Calculated properties

non-crystalline La2Si2O7, reaction Si-O + H2S → Si-SH + H-O of one molecule with one Si-O bond, at one 1.58 Å bond picked for a low product, with the attacked Si bonded to 4 O, and the leaving O to 1 Si and 2 La at angles of 103° and 147° to the bond, in the product
functional: r2SCAN+rVV10
remark: a learned potential made the glass; other bonds change too; the molecule falls apart with no barrier; the attacked bond doesn't fully break
Si···O separation of the attacked centre and the leaving atom: 1.64 Å
distance of the molecule's sulfur atom from the attacked silicon atom: 2.43 Å
distance between the attacking molecule's sulfur and the transferring hydrogen: 3.86 Å
O(leaving)–H(transferred) distance: 1.03 Å

amorphous SiOCN with 11 at.% H (Si40O40N18C10H14 model), reaction Si-O + CH3OH → Si-OCH3 + H-O of one molecule with one Si-O bond, product state for one representative 1.6 Å bond, attacked Si coordinated to 3 O and 1 C, leaving O coordinated to 2 Si at 120° to that bond
functional: r2SCAN+rVV10
remark: the glass is a bond-switching model; other bonds change too; the attacked bond doesn't fully break
Si···O separation of the attacked centre and the leaving atom: 1.77 Å
distance of the molecule's oxygen atom from the attacked silicon atom: 1.74 Å
distance between the attacking molecule's oxygen and the transferring hydrogen: 3.27 Å
O(leaving)–H(transferred) distance: 0.98 Å

organosilica glass (SiCOH) with Si:CH3 = 3:1 (model composition Si30C10O55H30), reaction Si-O + CH3OH → Si-OCH3 + H-O of one molecule with one Si-O bond, at one 1.63 Å bond picked for a low product, with the attacked Si bonded to 3 O and 1 C, and the leaving O to 2 Si at an angle of 151° to the bond, in the product
functional: r2SCAN+rVV10
remark: the glass is a bond-switching model
Si···O separation of the attacked centre and the leaving atom: 3.83 Å
distance of the molecule's oxygen atom from the attacked silicon atom: 1.65 Å
distance between the attacking molecule's oxygen and the transferring hydrogen: 1.78 Å
O(leaving)–H(transferred) distance: 0.98 Å

non-crystalline Hf2Si2O5N2, reaction Si-O + HCl → Si-Cl + H-O of one molecule with one Si-O bond, at one 1.6 Å bond picked for a low transition state and for a low product, with the attacked Si bonded to 3 O and 1 N, and the leaving O to 1 Si and 1 Hf at an angle of 137° to the bond, with the molecule beside it, before it reacts
functional: r2SCAN+rVV10
remark: a learned potential made the glass
Si···O separation of the attacked centre and the leaving atom: 1.60 Å
distance of the molecule's chlorine atom from the attacked silicon atom: 3.12 Å
distance between the attacking molecule's chlorine and the transferring hydrogen: 1.30 Å
O(leaving)–H(transferred) distance: 2.79 Å

amorphous Si40O70 (SiOₓ, x = 1.75), reaction Si-O + HCl → Si-Cl + H-O of one molecule with one Si-O bond, at one 1.64 Å bond picked for a low product, with the attacked Si bonded to 3 O and 1 Si, and the leaving O to 2 Si at an angle of 139° to the bond, at the transition state
functional: r2SCAN+rVV10
remark: the glass is a bond-switching model
Si···O separation of the attacked centre and the leaving atom: 1.88 Å
distance of the molecule's chlorine atom from the attacked silicon atom: 2.66 Å
distance between the attacking molecule's chlorine and the transferring hydrogen: 1.68 Å
O(leaving)–H(transferred) distance: 1.07 Å

borophosphosilicate glass with three B and two P to 14 Si (modelled as Si28B6P4O75), reaction Si-O + CH3OH → Si-OCH3 + H-O of one molecule with one Si-O bond, at one 1.64 Å bond picked for a low product, with the attacked Si bonded to 4 O, and the leaving O to 1 P and 1 Si at an angle of 137° to the bond, in the product
functional: r2SCAN+rVV10
remark: the glass is a bond-switching model
Si···O separation of the attacked centre and the leaving atom: 3.65 Å
distance of the molecule's oxygen atom from the attacked silicon atom: 1.63 Å
distance between the attacking molecule's oxygen and the transferring hydrogen: 1.53 Å
O(leaving)–H(transferred) distance: 1.00 Å

amorphous SiOₓ with x = 1.5 (modelled as Si44O66), reaction Si-O + H2 → Si-H + H-O of one molecule with one Si-O bond, at one 1.6 Å bond picked as typical, with the attacked Si bonded to 4 O, and the leaving O to 2 Si at an angle of 156° to the bond, with the molecule beside it, before it reacts
functional: r2SCAN+rVV10
remark: the glass is a bond-switching model
Si···O separation of the attacked centre and the leaving atom: 1.61 Å
Si–H distance (attacked atom to the molecule's attacking atom): 3.19 Å
H(attacking)–H(transferred) distance: 0.74 Å
O(leaving)–H(transferred) distance: 2.94 Å

Si32C16O48H32 model of organosilicate glass (SiCOH) in which one bridge in four is CH2, reaction Si-O + CH3OH → Si-OCH3 + H-O of one molecule with one Si-O bond, pre-reaction complex at a representative 1.62 Å Si–O bond, attacked Si coordinated by 4 O, leaving O by 2 Si at 128° to that bond
functional: r2SCAN+rVV10
remark: the glass is a bond-switching model
Si···O separation of the attacked centre and the leaving atom: 1.62 Å
distance of the molecule's oxygen atom from the attacked silicon atom: 6.03 Å
distance between the attacking molecule's oxygen and the transferring hydrogen: 0.97 Å
O(leaving)–H(transferred) distance: 6.21 Å